Calculated properties

Within r²SCAN, Y$_{2}$PdGa$_{10}$ (space group I4/mmm) is found to have an interband ε2 (0.5 eV) of 106, an interband ε2 (0.75 eV) of 63, an interband ε2 (1 eV) of 32, an interband ε2 (1.25 eV) of 28, an interband ε2 (1.5 eV) of 34 and an interband ε2 (2 eV) of 32.
EuFe$_{2}$P$_{2}$ (space group I4/mmm) was studied in r²SCAN, where its interband ε2 (0.5 eV) equals 46, its interband ε2 (0.75 eV) equals 35, its interband ε2 (1 eV) equals 22, its interband ε2 (1.25 eV) equals 22, its interband ε2 (1.5 eV) equals 23 and its interband ε2 (2 eV) equals 20.
Mg4PtSn (space group C2/c) was studied in r²SCAN, where its interband ε2 (3 eV) equals 12 and its interband ε2 (5 eV) equals 3.3.
ScZrRuCu (space group P4mm) was studied in r²SCAN, where its interband ε2 (3 eV) equals 11 and its interband ε2 (5 eV) equals 11.
LaRu2SiP (space group I4mm) was studied in r²SCAN, where its interband ε2 (0.5 eV) equals 18, its interband ε2 (0.75 eV) equals 23, its interband ε2 (1 eV) equals 21, its interband ε2 (1.25 eV) equals 13, its interband ε2 (1.5 eV) equals 13 and its interband ε2 (2 eV) equals 13.
layered perovskite distrontium ruthenate was studied in r²SCAN, where its interband ε2 (0.5 eV) equals 0.63, its interband ε2 (0.75 eV) equals 0.14, its interband ε2 (1 eV) equals 0.07, its interband ε2 (1.25 eV) equals 0.02, its interband ε2 (1.5 eV) equals 0.01 and its interband ε2 (2 eV) equals 0.09.
Within r²SCAN, AcMg$_{2}$Pt (space group Cmcm) is found to have an interband ε2 (3 eV) of 9.2 and an interband ε2 (5 eV) of 4.0.
Co$_{3}$Ni (space group Pmmn) was studied in r²SCAN, where its interband ε2 (0.5 eV) equals 44, its interband ε2 (0.75 eV) equals 33, its interband ε2 (1 eV) equals 27, its interband ε2 (1.25 eV) equals 36, its interband ε2 (1.5 eV) equals 44 and its interband ε2 (2 eV) equals 38.
Ba$_{3}$SnBr$_{2}$ (space group Immm) was studied in r2SCAN+rVV10, where its interband ε2 (0.5 eV) equals 8.7, its interband ε2 (0.75 eV) equals 6.3, its interband ε2 (1 eV) equals 6.6, its interband ε2 (1.25 eV) equals 6.6, its interband ε2 (1.5 eV) equals 7.3 and its interband ε2 (2 eV) equals 5.2.
Within r²SCAN, RuIr$_{3}$O$_{8}$ (space group Immm) is found to have an interband ε2 (0.5 eV) of 38, an interband ε2 (0.75 eV) of 17, an interband ε2 (1 eV) of 13, an interband ε2 (1.25 eV) of 11, an interband ε2 (1.5 eV) of 9.9 and an interband ε2 (2 eV) of 4.0.
Sc2AgSe (space group Cmcm) was studied in r²SCAN, where its interband ε2 (0.5 eV) equals 71, its interband ε2 (0.75 eV) equals 41, its interband ε2 (1 eV) equals 23, its interband ε2 (1.25 eV) equals 19, its interband ε2 (1.5 eV) equals 14 and its interband ε2 (2 eV) equals 7.6.
Within r²SCAN, Pd$_{5}$Bi$_{2}$Sb$_{2}$ (space group C2/m) is found to have an interband ε2 (0.5 eV) of 90, an interband ε2 (0.75 eV) of 62, an interband ε2 (1 eV) of 44, an interband ε2 (1.25 eV) of 31, an interband ε2 (1.5 eV) of 25 and an interband ε2 (2 eV) of 21.
Mg$_{5}$Ag$_{2}$ (space group Ibam) was studied in r²SCAN, where its interband ε2 (0.5 eV) equals 93, its interband ε2 (0.75 eV) equals 45, its interband ε2 (1 eV) equals 25, its interband ε2 (1.25 eV) equals 22, its interband ε2 (1.5 eV) equals 21 and its interband ε2 (2 eV) equals 13.
Within r²SCAN, CaLaPt$_{4}$In$_{2}$ (space group P$\bar{6}$m2) is found to have an interband ε2 (0.5 eV) of 80, an interband ε2 (0.75 eV) of 53, an interband ε2 (1 eV) of 38, an interband ε2 (1.25 eV) of 27, an interband ε2 (1.5 eV) of 18 and an interband ε2 (2 eV) of 11.
Within r²SCAN, CsInGe (space group P4/nmm) is found to have an interband ε2 (3 eV) of 14 and an interband ε2 (5 eV) of 4.5.
YPd$_{4}$Pt (space group C2/m) was studied in r²SCAN, where its interband ε2 (0.5 eV) equals 61, its interband ε2 (0.75 eV) equals 49, its interband ε2 (1 eV) equals 36, its interband ε2 (1.25 eV) equals 30, its interband ε2 (1.5 eV) equals 29 and its interband ε2 (2 eV) equals 23.
Within r²SCAN, BaGa$_{2}$Sn$_{2}$ (space group I4/mmm) is found to have an interband ε2 (3 eV) of 15 and an interband ε2 (5 eV) of 5.0.
La$_{2}$YMgCo (space group P4/mmm) was studied in r²SCAN, where its interband ε2 (0.5 eV) equals 74, its interband ε2 (0.75 eV) equals 66, its interband ε2 (1 eV) equals 35, its interband ε2 (1.25 eV) equals 23, its interband ε2 (1.5 eV) equals 19 and its interband ε2 (2 eV) equals 14.
Within r²SCAN, Pt2CuB2 (space group I4/mmm) is found to have an interband ε2 (3 eV) of 16 and an interband ε2 (5 eV) of 8.8.
Within r²SCAN, Sc3Ru2Cu (space group Cmmm) is found to have an interband ε2 (3 eV) of 14 and an interband ε2 (5 eV) of 11.
Within r²SCAN, Sc$_{6}$CrSb$_{2}$ (space group P$\bar{6}$2m) is found to have an interband ε2 (3 eV) of 11 and an interband ε2 (5 eV) of 7.8.
Within r²SCAN, FeZnAl2 (space group P4/mmm) is found to have an interband ε2 (0.5 eV) of 62, an interband ε2 (0.75 eV) of 38, an interband ε2 (1 eV) of 36, an interband ε2 (1.25 eV) of 36, an interband ε2 (1.5 eV) of 29 and an interband ε2 (2 eV) of 25.
Within r2SCAN+rVV10, BaSnBi (space group Cmcm) is found to have an interband ε2 (3 eV) of 13 and an interband ε2 (5 eV) of 5.0.
Mo$_{2}$MnFe$_{3}$ (space group P6$_{3}$/mmc) was studied in r²SCAN, where its interband ε2 (3 eV) equals 20 and its interband ε2 (5 eV) equals 10.